Relaxed structures from a DFT study of an In vacancy near the interface of Al2O3 on In0.5Ga0.5As(110)

They can include metastable forms and reference structures, such as a clean host or a free molecule. Learned potentials proposed many of the starting structures, and made any amorphous part.

A periodic cell (Al60As54Ga30H4In23O90, charge -3), relaxed in r2SCAN:
261
Lattice="11.849 0 0 0 12.4576 0 0.4713 -0.3127 30.4117" pbc="T T T"
As 7.355 8.486 0.141
As 1.634 8.44 0.229
As 7.814 0.058 0.444
As 7.617 4.309 0.428
As 1.882 0.34 0.553
Ga 9.56 2.586 0.577
Ga 8.919 10.299 0.636
Ga 3.375 2.442 0.654
H 0.968 4.283 0.705
Ga 8.781 6.597 0.686
Ga 2.776 10.496 0.897
Ga 2.89 6.484 0.979
H 8.827 0.689 1.423
As 10.464 6.066 2.404
In 6.116 8.467 2.443
In 6.153 0.079 2.478
In 0.07 8.264 2.453
As 10.506 10.492 2.523
In 0.066 0.328 2.552
In 6.164 4.31 2.577
As 4.481 10.515 2.625
As 4.634 2.211 2.695
As 4.544 6.382 2.724
As 10.666 2.601 2.762
As 1.626 4.28 4.257
Ga 9.125 6.345 4.473
As 7.713 8.417 4.546
As 1.75 0.127 4.598
As 7.711 0.11 4.6
Ga 9.104 2.197 4.571
As 1.729 8.367 4.55
Ga 9.081 10.494 4.57
Ga 3.033 2.296 4.653
As 7.725 4.286 4.66
Ga 3.043 6.235 4.723
Ga 3.053 10.476 4.662
In 0.224 4.23 6.468
As 10.417 6.288 6.633
In 0.138 8.378 6.624
In 6.103 8.391 6.625
In 0.145 0.117 6.661
In 6.081 0.099 6.653
As 4.468 2.171 6.708
As 10.405 2.189 6.708
In 6.078 4.245 6.687
As 4.488 6.327 6.733
As 4.485 10.462 6.686
As 10.413 10.476 6.673
As 1.71 4.224 8.694
Ga 9.064 6.285 8.716
As 1.723 8.376 8.73
As 7.694 8.367 8.733
Ga 3.103 10.446 8.735
Ga 9.034 10.464 8.725
As 1.74 0.071 8.759
As 7.664 0.082 8.767
Ga 3.096 2.164 8.776
Ga 9.059 2.15 8.761
As 7.678 4.216 8.779
Ga 3.09 6.294 8.756
In 6.062 0.069 10.849
In 11.99 0.051 10.835
In 6.064 4.192 10.842
In 12.003 4.193 10.812
As 4.471 6.271 10.809
As 10.389 6.269 10.847
In 6.082 8.334 10.804
In 11.98 8.365 10.813
As 4.498 10.423 10.777
As 10.36 10.439 10.825
As 4.446 2.126 10.882
As 10.38 2.129 10.864
Ga 3.181 10.407 12.849
Ga 8.916 10.435 12.845
As 1.765 -0.007 12.911
Ga 8.98 2.105 12.912
As 1.776 4.181 12.909
Ga 8.993 6.245 12.914
Ga 3.123 6.267 12.861
As 1.763 8.349 12.874
As 7.607 8.306 12.945
As 7.574 0.064 12.994
Ga 3.124 2.084 12.996
As 7.596 4.183 12.976
In 11.855 -0.056 14.851
As 10.462 2.116 14.89
In 11.949 8.373 14.904
As 10.267 10.348 14.868
As 4.559 10.453 14.899
In 12.04 4.169 14.987
As 4.354 6.237 15
As 10.417 6.236 14.964
In 5.958 4.148 15.066
In 6.008 8.287 15.059
As 4.427 2.041 15.166
In 6.244 0.053 15.325
Ga 2.569 6.441 16.728
Ga 2.971 10.298 16.745
As 1.561 -0.108 16.943
As 7.88 3.964 16.903
Ga 2.766 2.004 17.046
Ga 9.013 6.137 16.995
Ga 8.938 10.339 16.957
Ga 9.475 1.912 17.141
As 1.334 8.473 17.141
As 7.57 8.187 17.209
As 1.437 4.227 17.31
As 7.844 0.068 17.453
H 3.889 10.356 18.028
H 7.135 4.033 18.213
O 10.645 2.719 18.445
O 3.545 6.588 18.361
O 10.266 9.957 18.389
O 9.966 5.524 18.833
O 3.349 1.435 18.89
Al 11.255 4.313 19
O 5.023 4.034 19.142
O 10.409 0.369 19.174
Al 2.073 0.09 19.321
Al 11.019 11.284 19.263
Al 3.826 5.241 19.439
O 5.182 8.955 19.526
Al 3.854 7.812 19.597
O 5.903 11.743 19.564
Al 7.027 8.492 19.709
O 8.724 7.647 19.833
Al 9.73 9.067 19.832
O 0.818 11.096 19.757
Al 11.038 1.746 20.035
Al 4.071 2.612 19.992
O 8.008 9.932 20.027
O 2.823 4.015 20.233
Al 9.006 6.011 20.247
Al 4.843 10.597 20.177
O 1.035 1.324 20.251
O 3.177 11.256 20.3
O 5.973 2.227 20.371
Al 6.273 3.949 20.421
O 2.311 8.363 20.38
O 7.369 5.335 20.532
O 0.823 5.717 20.45
O 4.541 6.478 20.535
Al 6.305 0.543 20.605
O 11.003 3.572 20.681
Al 1.905 10.096 20.673
O 11.232 8.435 20.761
O 10.19 10.679 20.898
Al 0.819 7.377 20.965
O 7.98 0.371 21.195
Al 8.454 11.131 21.188
Al 1.714 4.583 21.486
O 6.747 7.891 21.459
Al 5.943 6.28 21.629
Al 1.877 1.731 21.749
O 3.598 2.035 21.667
O 10.423 1.206 21.777
O 9.885 5.901 21.828
O 5.454 4.46 21.908
O 5.178 10.108 21.918
O 5.304 0.292 22.015
Al 11.207 9.847 22.126
Al 10.316 4.165 22.211
O 1.142 9.822 22.233
Al 8.644 1.444 22.447
O 1.204 3.159 22.482
O 8.846 3.253 22.648
Al 6.571 9.241 22.619
O 2.66 5.378 22.742
O 7.869 10.49 22.714
O 1.332 0.434 22.807
O 0.581 7.04 22.76
Al 4.986 1.849 22.943
Al 11.396 0.396 23.012
Al 10.639 7.109 23.003
Al 4.761 11.45 23.042
O 5.196 6.502 23.197
O 6.788 2.026 23.273
O 10.345 8.821 23.277
Al 4.359 4.911 23.382
O 11.028 11.204 23.398
O 3.127 11.005 23.537
O 11.248 4.322 23.683
Al 1.98 9.694 23.846
Al 1.967 6.564 23.934
O 2.891 8.152 23.912
O 8.915 0.455 23.962
O 4.399 3.263 24.063
Al 7.638 3.353 24.065
O 4.233 0.694 24.236
O 6.141 8.615 24.205
O 6.052 11.399 24.239
Al 2.422 0.197 24.266
O 11.272 1.543 24.349
Al 0.617 2.897 24.266
Al 4.516 7.556 24.414
Al 7.819 11.492 24.39
O 10.081 6.553 24.563
Al 10.686 10.025 24.713
O 2.097 1.961 24.822
O 6.789 4.644 24.751
O 3.603 5.896 24.922
O 0.575 9.422 24.919
O 8.895 10.254 25.129
Al 11.252 5.2 25.243
Al 9.776 1.411 25.252
O 8.773 2.87 25.38
O 0.906 6.265 25.394
Al 3.657 2.503 25.494
Al 5.478 0.049 25.554
O 1.839 11.794 25.616
O 12.137 3.698 25.837
Al 6.521 8.323 25.908
O 7.269 -0.007 26.037
O 7.491 6.845 26.124
Al 9.246 6.895 26.083
O 4.839 7.929 26.155
Al 6.741 5.178 26.397
O 4.86 1.546 26.498
O 4.585 11.228 26.476
Al 3.718 5.389 26.628
O 10.874 10.367 26.594
O 2.945 3.762 26.655
O 10.201 5.573 26.711
O 2.547 9.442 26.738
Al 0.761 9.683 26.722
Al 8.826 9.949 26.875
Al 2.814 11.26 26.945
O 9.957 1.347 26.988
O 7.01 9.638 26.964
Al 1.143 6.626 27.149
Al 8.809 2.893 27.206
O 5.27 5.27 27.231
O 9.445 8.273 27.17
Al 1.282 3.519 27.306
O 2.857 6.738 27.453
Al 3.696 8.341 27.464
O 7.565 4.144 27.565
O 12.115 8.08 27.557
Al 7.703 0.118 27.79
Al 5.608 10.483 27.754
O 8.966 11.333 27.95
O 0.652 5.118 27.976
O 1.06 11.033 27.968
O 3.084 0.217 28.08
O 0.842 2.025 28.146
Al 4.723 0.934 28.192
O 7.727 1.816 28.19
O 10.198 3.474 28.224
Al 10.744 5.111 28.325
Al 10.838 11.126 28.288
O 6.043 12.091 28.411
O 4.608 9.339 28.544
Al 10.903 1.807 28.581
Al 10.619 8.119 28.568
Al 1.331 0.256 28.738
Al 6.756 3.125 28.948
O 11.344 0.144 29.03
O 5.196 2.241 29.29
O 10.411 6.519 29.308
O 10.585 9.69 29.348
As 2.664 4.091 30.222

A periodic cell (Al60As54Ga30H4In23O90, charge +1, net moment 2 μB), relaxed in r2SCAN:
261
Lattice="11.849 0 0 0 12.4576 0 0.4713 -0.3127 30.4117" pbc="T T T"
As 7.365 8.263 0.182
As 1.581 4.091 0.261
As 1.602 8.214 0.253
As 1.569 12.4 0.383
As 7.814 4.16 0.454
Ga 8.896 6.455 0.734
Ga 8.92 10.06 0.726
Ga 9.146 1.959 0.781
As 7.761 12.318 0.823
Ga 2.708 2.011 1.031
Ga 2.714 6.17 1.043
Ga 2.696 10.301 0.95
H 8.559 12.315 2.11
In 6.118 4.089 2.5
In 0.182 8.119 2.538
In 6.065 8.224 2.465
In 0.074 -0.001 2.58
As 10.432 6.022 2.58
As 4.446 2.068 2.713
As 10.622 2.31 2.675
As 4.48 6.137 2.692
As 4.391 10.238 2.683
As 10.425 10.232 2.653
In 5.861 12.363 2.708
As 1.545 4.058 4.312
Ga 9.055 1.968 4.583
As 7.628 4.023 4.646
Ga 9.011 6.089 4.626
As 7.615 8.174 4.595
As 1.734 8.139 4.655
Ga 8.967 10.25 4.67
As 1.708 12.369 4.657
As 7.61 12.354 4.681
Ga 2.972 2.093 4.759
Ga 3.02 5.979 4.75
Ga 3.019 10.256 4.75
In 0.159 4.012 6.536
As 10.347 1.964 6.727
In 6.031 4.003 6.732
As 10.344 6.059 6.716
In 6.021 8.15 6.691
In 11.913 8.149 6.673
As 10.344 10.25 6.718
In 11.93 12.343 6.707
As 4.406 1.95 6.78
As 4.433 6.073 6.765
As 4.436 10.248 6.767
In 6.019 12.341 6.766
As 1.634 3.992 8.748
Ga 3.017 1.937 8.828
Ga 8.997 1.922 8.813
As 7.624 3.983 8.824
Ga 3.023 6.051 8.787
Ga 8.987 6.058 8.79
As 1.669 8.141 8.757
As 7.624 8.138 8.776
Ga 3.033 10.217 8.808
Ga 8.97 10.226 8.768
As 1.673 12.301 8.801
As 7.62 12.31 8.841
As 4.423 6.029 10.821
In 6.012 8.105 10.843
In 11.923 8.126 10.83
As 10.317 10.21 10.839
As 4.382 1.902 10.905
As 10.318 1.891 10.944
In 6.007 3.948 10.887
In 11.927 3.963 10.865
As 10.326 6.042 10.888
As 4.433 10.191 10.854
In 5.983 12.301 10.889
In 11.936 12.281 10.882
Ga 8.862 10.218 12.829
Ga 3.089 6.014 12.869
Ga 8.919 6.004 12.932
As 1.72 8.09 12.874
Ga 3.103 10.159 12.922
As 1.741 12.234 12.942
Ga 3.063 1.888 12.998
Ga 8.92 1.876 13.017
As 7.543 3.947 13.029
As 1.7 3.955 12.951
As 7.574 8.093 12.952
As 7.508 12.288 13.028
In 11.819 8.078 14.802
As 10.273 10.154 14.797
In 11.888 12.19 14.905
As 4.364 6.026 14.984
As 10.317 5.957 14.967
As 4.42 10.133 15.04
As 10.434 1.86 15.05
In 12.01 3.96 15.069
In 6.011 8.057 15.062
As 4.395 1.898 15.152
In 5.997 3.948 15.172
In 6.003 12.256 15.231
Ga 2.575 6.328 16.655
Ga 2.703 9.918 16.793
Ga 8.988 10.054 16.868
Ga 2.794 1.96 17.033
As 1.64 12.213 16.997
As 7.933 3.703 17.072
Ga 9.029 5.917 17.067
As 1.045 8.151 17.095
As 7.911 12.277 17.099
As 7.585 7.953 17.202
As 1.502 4.167 17.326
Ga 9.71 1.783 17.428
O 3.569 6.693 18.244
H 3.474 9.502 18.213
O 10.385 10.036 18.263
H 7.215 3.802 18.405
O 10.882 2.892 18.506
O 3.421 1.497 18.909
O 9.989 5.575 18.873
O 10.459 0.567 18.988
O 4.998 4.152 19.11
Al 11.395 4.52 19.159
Al 11.037 11.416 19.151
Al 2.144 0.181 19.328
Al 3.839 5.411 19.395
Al 3.882 8.042 19.364
Al 7.091 8.528 19.623
O 5.29 9.15 19.555
O 8.099 9.971 19.649
Al 9.796 9.181 19.723
O 0.811 11.246 19.793
O 8.819 7.749 19.878
Al 11.197 1.892 20.001
Al 4.038 2.777 19.973
O 6.317 11.701 19.986
O 2.815 4.193 20.223
O 3.263 11.311 20.197
O 1.129 1.416 20.281
Al 9.016 6.11 20.259
O 2.306 8.412 20.3
Al 4.945 10.701 20.344
O 5.956 2.383 20.414
Al 6.266 4.105 20.363
O 0.699 5.741 20.395
O 4.573 6.687 20.409
O 7.365 5.478 20.504
Al 1.937 10.146 20.534
O 11.329 8.62 20.656
O 10.115 10.831 20.738
Al 6.347 0.764 20.777
O 10.953 3.661 20.78
Al 8.173 11.274 20.766
Al 0.818 7.452 20.865
O 8.085 0.61 21.094
O 6.764 8.03 21.391
Al 1.693 4.686 21.496
Al 5.927 6.439 21.547
O 10.683 1.235 21.68
O 3.574 2.211 21.656
Al 1.888 1.851 21.805
O 5.436 4.617 21.86
O 9.838 6.008 21.877
Al 11.232 10.027 21.959
O 5.261 0.461 22.071
O 5.036 10.26 22.098
Al 9.031 1.485 22.248
O 1.243 10.024 22.156
Al 10.209 4.279 22.263
O 7.799 10.57 22.386
O 1.172 3.271 22.522
O 8.75 3.216 22.627
Al 6.51 9.323 22.551
O 2.655 5.514 22.711
O 0.596 7.131 22.689
O 1.441 0.565 22.965
Al 4.839 2.026 22.991
Al 10.657 7.222 23.001
Al 11.492 0.483 23.061
O 5.208 6.69 23.129
O 10.456 8.951 23.158
Al 4.782 11.662 23.248
Al 4.366 5.106 23.324
O 11.07 11.303 23.292
O 8.966 0.504 23.718
O 11.155 4.466 23.722
Al 1.997 9.722 23.724
O 2.918 8.24 23.831
O 6.466 2.016 23.888
Al 1.989 6.687 23.908
O 4.296 3.48 24.018
Al 7.985 11.453 23.962
O 4.1 0.795 24.149
Al 7.591 3.364 24.139
O 3.248 10.942 24.142
O 6.182 8.804 24.179
O 6.281 11.745 24.192
Al 0.484 3.069 24.291
O 11.2 1.634 24.357
Al 4.563 7.723 24.387
Al 2.362 0.64 24.495
O 10.155 6.792 24.63
Al 10.743 10.093 24.591
O 6.872 4.796 24.697
O 3.658 6.087 24.903
O 0.722 9.734 24.91
O 2.08 2.313 24.966
O 8.89 10.326 24.953
Al 9.53 1.348 25.241
Al 6.023 0.71 25.295
Al 11.259 5.413 25.267
O 8.835 2.987 25.358
O 0.946 6.458 25.395
Al 3.725 2.861 25.563
O 12.1 3.906 25.85
Al 6.589 8.577 25.9
O 2.083 -0.13 26.045
O 7.749 0.518 25.966
Al 3.355 11.096 25.977
O 7.549 7.071 26.077
O 4.851 8.243 26.108
Al 9.302 7.096 26.172
O 5.027 1.864 26.337
Al 6.854 5.382 26.329
O 4.961 11.551 26.313
O 10.801 10.376 26.364
Al 3.818 5.684 26.635
O 3.023 4.061 26.72
O 10.243 5.72 26.774
O 2.548 9.775 26.819
Al 0.677 10.004 26.772
Al 9.017 10.165 26.789
O 10.131 1.493 26.882
O 7.165 9.891 26.923
Al 9.016 3.121 27.165
Al 1.345 3.724 27.214
O 5.392 5.544 27.161
Al 1.212 6.871 27.154
O 9.477 8.436 27.296
O 2.932 7.028 27.44
O 7.762 4.38 27.498
Al 3.771 8.631 27.494
O 12.184 8.334 27.601
Al 7.949 0.397 27.74
Al 5.785 10.801 27.699
Al 1.778 0.385 27.821
O 0.974 2.055 27.843
O 0.788 5.31 27.962
O 0.528 11.515 27.964
O 9.112 11.528 27.984
Al 4.973 1.281 28.097
O 6.304 -0.053 28.307
O 3.404 0.621 28.28
Al 11.106 1.919 28.275
O 8.067 2.051 28.263
O 10.426 3.572 28.33
Al 10.893 5.269 28.373
O 4.768 9.635 28.468
Al 10.688 8.302 28.637
Al 10.756 11.538 28.815
Al 6.986 3.371 28.864
O 5.443 2.663 29.002
H 2.94 3.789 29.422
O 10.541 6.662 29.367
O 10.739 0.755 29.52
O 10.605 9.861 29.506

A periodic cell (Al60As54Ga30H4In23O90, charge -1), relaxed in r2SCAN:
261
Lattice="11.849 0 0 0 12.4576 0 0.4713 -0.3127 30.4117" pbc="T T T"
As 1.617 4.174 0.245
As 1.574 8.321 0.249
As 7.345 8.358 0.16
As 1.578 0.066 0.355
As 7.669 4.335 0.471
Ga 8.931 10.114 0.712
As 7.81 0.016 0.816
Ga 8.914 6.595 0.792
Ga 2.675 10.405 0.931
Ga 2.746 2.112 1.031
Ga 2.687 6.289 1.04
Ga 8.906 2.273 1.087
H 8.647 12.382 2.073
In 11.851 0.139 2.516
As 10.51 5.966 2.505
In 0.078 8.171 2.531
In 6.065 8.345 2.461
In 6.036 4.217 2.564
As 10.433 10.345 2.63
As 4.388 10.357 2.648
In 5.901 0.004 2.668
As 4.445 2.144 2.736
As 10.636 2.465 2.73
As 4.443 6.283 2.701
As 1.562 4.168 4.314
Ga 9.07 6.244 4.513
As 1.683 0.03 4.597
Ga 9.044 2.098 4.604
As 7.644 4.176 4.637
As 1.704 8.271 4.618
As 7.631 8.295 4.579
Ga 8.968 10.382 4.646
As 7.613 0.023 4.675
Ga 3.002 10.387 4.711
Ga 2.963 2.199 4.769
Ga 2.995 6.125 4.755
In 0.165 4.157 6.525
In 11.943 0.019 6.674
As 10.361 2.101 6.718
In 6.041 4.149 6.713
As 10.35 6.199 6.668
In 6.033 8.293 6.665
In 11.925 8.285 6.667
As 4.439 10.379 6.719
As 10.353 10.386 6.701
In 6.03 0.011 6.759
As 4.426 2.082 6.775
As 4.44 6.219 6.752
As 1.666 4.145 8.729
As 1.695 -0.006 8.769
As 7.638 0 8.829
Ga 3.049 2.087 8.825
Ga 9.014 2.073 8.788
As 7.64 4.137 8.803
Ga 3.045 6.21 8.777
Ga 9.015 6.208 8.756
As 1.683 8.294 8.755
As 7.647 8.287 8.75
Ga 3.055 10.369 8.759
Ga 8.993 10.377 8.76
In 11.969 4.124 10.847
As 4.442 6.198 10.815
In 6.046 8.263 10.823
In 11.958 8.29 10.848
As 4.468 10.353 10.785
As 10.344 10.365 10.833
In 6.026 0 10.897
In 11.961 -0.018 10.852
As 4.421 2.06 10.908
As 10.355 2.06 10.883
In 6.039 4.124 10.877
As 10.364 6.201 10.866
Ga 8.905 10.375 12.84
As 1.75 -0.067 12.92
Ga 8.972 2.053 12.945
As 1.752 4.113 12.93
Ga 3.099 6.195 12.863
Ga 8.992 6.193 12.936
As 7.604 8.249 12.94
As 1.747 8.281 12.902
Ga 3.154 10.343 12.85
As 7.577 0.01 13.011
Ga 3.103 2.026 13.009
As 7.597 4.132 13.003
In 11.848 -0.104 14.857
As 10.453 2.063 14.946
In 11.95 8.342 14.944
As 10.258 10.3 14.855
As 4.57 10.404 14.871
In 12.044 4.113 15.023
As 4.365 6.175 14.978
As 10.434 6.186 14.982
In 5.996 8.225 15.026
In 5.983 4.095 15.103
As 4.442 2 15.158
In 6.237 0.002 15.311
Ga 2.608 6.452 16.693
Ga 3.027 10.319 16.741
As 1.591 -0.098 16.93
Ga 8.93 10.274 16.929
Ga 2.794 2.014 17.019
As 7.906 3.863 16.964
Ga 9.025 6.041 16.989
Ga 9.546 1.826 17.237
As 7.573 8.071 17.158
As 1.389 8.489 17.158
As 1.492 4.246 17.323
As 7.822 -0.001 17.45
H 3.994 10.451 17.99
H 7.181 3.98 18.29
O 3.592 6.604 18.328
O 10.341 9.951 18.287
O 10.79 2.762 18.44
O 9.983 5.509 18.848
O 3.406 1.411 18.901
O 10.456 0.422 19.087
O 4.994 4.02 19.137
Al 11.326 4.375 19.064
Al 11.001 11.298 19.212
Al 2.109 0.104 19.29
Al 3.8 5.239 19.393
Al 3.874 7.805 19.582
Al 7.052 8.409 19.606
O 5.17 8.989 19.577
Al 9.755 9.06 19.724
O 8.064 9.836 19.685
O 0.809 11.133 19.737
O 8.774 7.62 19.869
Al 11.153 1.77 19.962
Al 4.035 2.636 19.996
O 6.283 11.519 20.07
O 2.795 4.038 20.238
Al 9.015 5.987 20.249
O 1.105 1.321 20.273
Al 4.868 10.573 20.335
O 3.212 11.243 20.265
O 5.946 2.25 20.416
Al 6.258 3.967 20.392
O 0.736 5.664 20.436
O 2.316 8.323 20.364
O 7.362 5.343 20.532
O 4.536 6.451 20.519
Al 1.903 10.066 20.549
O 10.929 3.564 20.724
O 11.302 8.492 20.67
Al 6.328 0.626 20.765
O 10.085 10.686 20.774
Al 8.126 11.157 20.769
Al 0.806 7.351 20.914
O 8.056 0.481 21.129
O 6.709 7.904 21.381
Al 1.682 4.572 21.502
Al 5.954 6.275 21.597
O 10.67 1.166 21.712
O 3.555 2.09 21.679
Al 1.861 1.736 21.8
O 5.469 4.451 21.92
O 9.833 5.891 21.876
Al 11.193 9.897 21.983
O 5.256 0.36 22.085
O 4.994 10.136 22.109
Al 10.214 4.155 22.241
O 1.204 9.914 22.165
Al 9.01 1.373 22.256
O 7.779 10.434 22.395
O 1.144 3.156 22.521
Al 6.474 9.207 22.544
O 8.739 3.109 22.626
O 2.646 5.388 22.732
O 0.584 7.034 22.729
O 1.414 0.453 22.967
Al 4.831 1.914 23.004
Al 10.64 7.097 23.019
Al 11.464 0.374 23.073
O 5.219 6.547 23.166
O 10.429 8.825 23.186
O 11.046 11.189 23.305
Al 4.771 11.556 23.251
Al 4.354 4.975 23.35
O 8.95 0.393 23.732
O 11.139 4.346 23.72
Al 1.989 9.61 23.726
O 2.913 8.123 23.83
O 6.461 1.91 23.902
Al 1.979 6.566 23.925
Al 7.978 11.332 23.95
O 4.282 3.358 24.044
Al 7.586 3.26 24.142
O 3.23 10.838 24.144
O 4.087 0.685 24.161
O 6.165 8.685 24.179
O 6.281 11.642 24.194
Al 0.469 2.946 24.296
O 11.185 1.513 24.383
Al 4.553 7.599 24.399
Al 2.343 0.519 24.496
O 10.133 6.657 24.642
Al 10.733 9.982 24.607
O 6.862 4.688 24.703
O 3.638 5.97 24.919
O 0.708 9.609 24.905
O 2.064 2.196 24.962
O 8.884 10.223 24.959
Al 6.032 0.607 25.302
Al 9.505 1.244 25.259
Al 11.24 5.284 25.277
O 8.825 2.892 25.368
O 0.93 6.333 25.404
Al 3.706 2.726 25.578
O 12.085 3.786 25.854
Al 6.58 8.455 25.9
O 2.071 -0.237 26.049
O 7.746 0.439 25.992
Al 3.351 11.002 25.99
O 7.538 6.95 26.088
O 4.852 8.101 26.119
Al 9.29 6.969 26.187
O 5.032 1.755 26.345
Al 6.843 5.261 26.337
O 4.97 11.432 26.303
O 10.801 10.264 26.378
Al 3.804 5.558 26.648
O 3.006 3.939 26.727
O 10.228 5.593 26.792
O 2.562 9.64 26.782
Al 0.693 9.872 26.762
Al 9.004 10.05 26.789
O 10.109 1.413 26.897
O 7.158 9.769 26.915
Al 9.017 3.009 27.19
Al 1.326 3.606 27.223
O 5.379 5.409 27.17
Al 1.202 6.749 27.159
O 9.471 8.323 27.288
O 7.752 4.265 27.506
O 2.923 6.905 27.451
Al 3.766 8.512 27.497
O 12.178 8.213 27.586
Al 5.79 10.691 27.694
Al 7.966 0.302 27.769
O 0.98 1.944 27.847
Al 1.774 0.255 27.876
O 0.769 5.197 27.966
O 0.597 11.317 27.951
O 9.106 11.411 27.965
Al 4.983 1.158 28.098
O 3.431 0.461 28.233
O 6.313 -0.167 28.308
Al 11.107 1.792 28.304
O 8.066 1.956 28.315
O 10.425 3.459 28.369
Al 10.877 5.161 28.405
O 4.766 9.528 28.455
Al 10.686 8.208 28.631
Al 10.796 11.405 28.74
Al 6.966 3.274 28.882
O 5.433 2.538 29.018
O 10.855 0.546 29.436
H 2.995 3.864 29.42
O 10.531 6.582 29.364
O 10.608 9.764 29.488
